PBEsol predicts that ordered CoAgSi₁.₅Ge₀.₅ (space group Pm) has a mass density of 7.220 g/cm3, a ⟨dNN⟩ of 2.336 angstrom, an a-axis length of 5.402 angstrom, a b of 3.361 angstrom, a c-axis length of 6.214 angstrom and a β (conventional cell) of 90.45 °.